- HfV$_2$N (P4/nmm): MN12-L mean density of states in a window of roughly ±0.2 eV centred on E$_F$ 0.830 states/eV per atom
- TaRh$_3$Zn$_2$ (P4/mmm): DFT-PBEsol bulk modulus K 207 GPa
- RbBa$_2$TaO$_5$ (Immm): r2SCAN+D3(BJ) calculated direct band gap 3.828 eV
- ZrCuAl (Imma): EAM (force field) atomic volume 16.4 Å³/atom